First-principles data

1. the aqueous equilibrium [Fe(C2H3O2)(H2O)5]⁺ + C2H3O2⁻ ⇌ [Fe(C2H3O2)2(H2O)4] + H2O, ligand, in any protonation state: acetate: ωB97M-V/SMD//B3LYP-D4 with 12 explicit outer waters (remark: this method missed its lab check; the method's mean absolute error on like measurements is 2.5 log units) base-10 logarithm of the binding constant K at 25 °C -0.4, ΔrG⦵(25 °C) 2.4 kJ mol⁻¹
2. reaction of [Pt(C2H8N2)(H2O)2]²⁺ with C2H8N2 in water to give [Pt(C2H8N2)2]²⁺ and 2 H2O, ligand, in any protonation state: ethylenediamine: r2SCAN-D4/SMD//B3LYP-D4 with 12 explicit outer waters (remark: the same calculation in ωB97M-V/SMD missed its lab check; the method's mean absolute error on like measurements is 2.9 log units; a structure keeps a stray imaginary mode) base-10 logarithm of the binding constant K at 25 °C 22.3
3. binding of C2H7NO to [Au(C2H8NO)(OH)(H2O)2]³⁺ in water to give [Au(C2H7NO)2(H2O)]³⁺ and 2 H2O, ligand, in any protonation state: ethanolamine: ωB97M-V/SMD//B3LYP-D4 with no outer waters (remark: this method missed its lab check; the method's mean absolute error on like measurements is 9.3 log units; a structure keeps a stray imaginary mode) base-10 logarithm of the binding constant K at 25 °C 19.9, ΔrG⦵(25 °C) -113.4 kJ mol⁻¹
4. aqueous complexation reaction [Cr(H2O)6]3+ + C2H7NO = [Cr(C2H8NO)(OH)(H2O)4]3+ + H2O, ligand, in any protonation state: ethanolamine: PBE0-D3(BJ)/SMD//B3LYP-D4 with 12 explicit outer waters (remark: the same calculation in ωB97M-V/SMD missed its lab check; the method's mean absolute error on like measurements is 3.3 log units) base-10 logarithm of the binding constant K at 25 °C 2.9
5. formation of [Al(C8H4O4)(H2O)4]⁺ from [Al(H2O)6]³⁺ and C8H4O4²⁻ in aqueous solution with release of 2 H2O, ligand, in any protonation state: phthalate: ωB97M-V/C-PCM//B3LYP-D4 with no outer waters (remark: the same calculation in ωB97M-V/SMD missed its lab check) base-10 logarithm of the binding constant K at 25 °C 33.8
6. aqueous equilibrium [Ce(H2O)9]⁴⁺ + Br⁻ ⇌ [CeBr(H2O)8]³⁺ + H2O: PBE0-D3(BJ)/SMD//B3LYP-D4 with no outer waters (remark: the same calculation in ωB97M-V/SMD missed its lab check; the method's mean absolute error on like measurements is 10.0 log units) base-10 logarithm of the binding constant K at 25 °C 8.6